DFT results

compound  case  functional  remark  result
amorphous ternary oxide containing indium and gallium in a mole ratio of 1 to 1  O atom (of a hydroxyl; neighbours Ga at 2.06 Å (which has 5 O), In at 2.25 Å (5 O); H at 0.980 Å; 0.98 Å from the defect) at interstitial H (charge -1; as a hydroxyl; nearest metals Ga at 2.5 Å, In at 2.6 Å, Ga at 2.8 Å, In at 3.2 Å and In at 3.3 Å)  LAK ΔSCF on r2SCAN geometries  a learned potential made the glass; metals trap two of the electrons, and in HSE06 such forms are almost never as stable as charge +1; without the cell's charged background, about 0.2 eV higher per unit of positive charge  O 1s BE shift vs. mean O BE of the defect-free film 0.51 eV
amorphous SiO2 with 4.1 Si-CH3 per nm²  O atom (in C3H6O; bonded to C, and to Si of the surface) of reacted acetone (turned into C4H9O (with CH3 from the slab, on Si)), coverage 0.69 per nm²  PBEsol ΔSCF on r2SCAN+rVV10 geometries  not checked against measurements; one small patch, and a learned potential made the glass; other products may be lower  core-level O 1s binding-energy shift (relative to O bonded to C in gaseous acetone) -0.84 eV
amorphous In-Ga-Zn oxide (In:Ga:Zn = 2:1:1)  O atom (of a hydroxyl; neighbours Zn at 2.04 Å (which has 4 O), In at 2.14 Å (6 O), Ga at 2.18 Å (5 O); H at 1.022 Å; 1.02 Å from the defect) at interstitial H (charge +1; as a hydroxyl; nearest metals Zn at 2.4 Å, Ga at 2.5 Å, In at 2.6 Å, In at 2.7 Å and In at 2.7 Å)  HSE06 ΔSCF on r2SCAN geometries  a learned potential made the glass; without the cell's charged background, about 0.2 eV higher per unit of positive charge  O 1s BE shift vs. mean O BE of the defect-free film 1.36 eV
low-density amorphous InGaZnO₄ (4.75 g/cm³)  O atom (of those within 4 Å) whose 1s level changes most at an O vacancy (charge +2)  HSE06 ΔSCF on r2SCAN geometries  not checked against measurements; a learned potential made the glass; without the cell's charged background, about 0.2 eV higher per unit of positive charge; some sites aren't minima in HSE06; some sites include a lasting rearrangement of the glass  ΔEB(O 1s) averaged over the 4 sites with a first coordination shell of 1 In and 2 Ga, measured from the mean O value in the film without defects 0.95 eV; average O 1s binding energy shift of the 5 O atoms coordinated by 1 In, 1 Ga and 1 Zn, with respect to the O average in the defect-free film 0.59 eV
non-crystalline Ga₂O₃  O atom (neighbours Ga at 1.82 Å (which has 4 O), Ga at 1.90 Å (5 O), Ga at 1.97 Å (5 O)), non-defective cell, melt-quench realization 3  HSE06 ΔSCF on r2SCAN geometries  not checked against measurements; a learned potential made the glass  O 1s BE shift vs. mean O BE of the defect-free film -0.27 eV
amorphous In-Ga-Zn oxide (In:Ga:Zn = 1:3:2)  O atom (of a hydroxyl; neighbours Ga at 1.99 Å (which has 5 O), Ga at 2.00 Å (4 O), In at 2.44 Å (6 O); H at 0.970 Å; 0.97 Å from the defect) at interstitial H (charge +1; as a hydroxyl; nearest metals Ga at 2.5 Å, Ga at 2.6 Å, In at 2.9 Å, In at 3.3 Å and Zn at 3.5 Å)  HSE06 ΔSCF on r2SCAN geometries  a learned potential made the glass; without the cell's charged background, about 0.2 eV higher per unit of positive charge  O 1s BE shift vs. mean O BE of the defect-free film 2.35 eV
pristine Al(111)  O atom (bonded to H and C, and to Al of the surface) of intact adsorbed EtOH, 0.91 nm⁻² coverage  RPBE ΔSCF on r2SCAN+rVV10 geometries  not checked against measurements  core-level O 1s binding-energy shift (relative to O bonded to H and C in gaseous EtOH, after adding the adsorbate-free surface's work function) -0.73 eV
amorphous 1:2:1 indium-gallium-zinc oxide  O atom (of a hydroxyl; neighbours Zn at 1.94 Å (which has 4 O), Ga at 1.96 Å (5 O), Zn at 2.23 Å (5 O); H at 0.978 Å; 0.98 Å from the defect) at interstitial H (charge +1; as a hydroxyl; nearest metals Ga at 2.3 Å, Zn at 2.4 Å, Ga at 2.5 Å, Zn at 2.7 Å and Ga at 2.9 Å)  r2SCAN ΔSCF  a learned potential made the glass; without the cell's charged background, about 0.2 eV higher per unit of positive charge  O 1s BE shift vs. mean O BE of the defect-free film 1.93 eV
amorphous 5:1:3 indium-gallium-zinc oxide  O atom (neighbours In at 2.11 Å (which has 5 O), In at 2.15 Å (6 O), In at 2.31 Å (6 O)), non-defective cell, melt-quench realization 1  LAK ΔSCF on r2SCAN geometries  not checked against measurements; a learned potential made the glass  O 1s BE shift vs. mean O BE of the defect-free film -0.53 eV
a-Al₂O₃ on monolayer WSe₂  O atom (bonded to 2 H at 0.96 to 1.01 Å and 1 Al at 1.91 Å; 0.9 Å into the amorphous Al2O3 from the interface) in a stack  PBEsol ΔSCF on HSE06+D3(BJ) geometries  atoms' shifts narrowly missed their lab check; one small model of the interface  oxygen 1s binding energy minus its average over the interior of the amorphous Al₂O₃ layer 1.98 eV; initial-state O 1s core-level shift with respect to the average line position inside the a-Al₂O₃ 1.64 eV; final-state contribution to the O 1s core-level shift relative to the mean line inside the amorphous Al₂O₃ 0.34 eV
a-HfO₂ on monolayer MoS₂  O atom (bonded to 1 O at 1.46 Å and 2 Hf at 2.17 to 2.18 Å; 0.0 Å from the defect's centre; 1.8 Å into the amorphous HfO2 from the interface) at an O dangling bond (backed by two Hf) (charge +1; 1.8 Å into the amorphous HfO2 from the interface) in a stack  HSE06 ΔSCF on HSE06+D3(BJ) geometries  atoms' shifts narrowly missed their lab check; one small model of the interface  O 1s core-electron binding energy shift (ΔCEBE), zeroed at the interior average of the amorphous HfO₂ film without the defect 2.84 eV
hydroxylated hexagonal La2O3(0001), with 10.0 OH per nm²  surface O atom (bonded to 3 La, and to Mo of the adsorbate; 0.7 Å below the adsorbate-free surface's top heavy atom) beside the adsorbed product of the step O-H* + MoO2Cl2 → O-MoO2Cl* + HCl, coverage 0.83 per nm²  r2SCAN ΔSCF on r2SCAN+rVV10 geometries  its lab check passed, but had no case like this; one of several forms of this termination; the surface is metastable, as it has a lower form; the substrate's O line converged slowly; the product may have lower forms; a little less sure, as it converged slowly  O 1s CLS relative to the substrate component 1.99 eV; O 1s XPS shift due to final-state effects, measured from the substrate's own peak 0.17 eV
amorphous 4:2:3 indium-gallium-zinc oxide  O atom (neighbours Ga at 1.86 Å (which has 4 O), Ga at 1.90 Å (4 O), In at 2.18 Å (5 O); 2.46 Å from the defect) at an O vacancy (charge 0; the missing O was bonded to 3 In; nearest metals In at 1.6 Å, In at 2.0 Å, In at 2.2 Å, Ga at 3.0 Å and Zn at 3.2 Å)  HSE06 ΔSCF on r2SCAN geometries  not checked against measurements; a learned potential made the glass  O 1s BE shift vs. mean O BE of the defect-free film 0.36 eV
amorphous La2O3 on amorphous HfO2  O atom (bonded to 1 Hf at 1.92 Å and 2 La at 2.28 to 2.33 Å; 0.9 Å into the amorphous HfO2 from the interface) in a stack  r2SCAN ΔSCF on HSE06 geometries  atoms' shifts narrowly missed their lab check; one small model of the interface; includes this model's interface dipole  oxygen 1s binding energy minus its average over the interior of the amorphous La₂O₃ layer 0.71 eV
amorphous In-Zn oxide (In:Zn = 1:3)  O atom (of a hydroxyl; neighbours Zn at 1.96 Å (which has 4 O), In at 2.08 Å (5 O); H at 0.976 Å; 0.98 Å from the defect) at interstitial H (charge -1; as a hydroxyl; nearest metals Zn at 2.4 Å, Zn at 2.4 Å, In at 2.5 Å, In at 2.6 Å and Zn at 3.4 Å)  HSE06 ΔSCF on r2SCAN geometries  a learned potential made the glass; it may ionize in a larger cell; metals trap two of the electrons, and in HSE06 such forms are almost never as stable as charge +1; without the cell's charged background, about 0.2 eV higher per unit of positive charge  O 1s BE shift vs. mean O BE of the defect-free film 0.73 eV
alpha-aluminium oxide  arsenic substituting for aluminum (As_Al), charge 0, atom: O with 3 Al at 1.85 to 1.98 Å and 1 As at 2.14 Å, 2.1 Å from the defect  HSE06 ΔSCF on r2SCAN geometries  such values missed their lab check  O 1s XPS chemical shift relative to the defect-free host -0.32 eV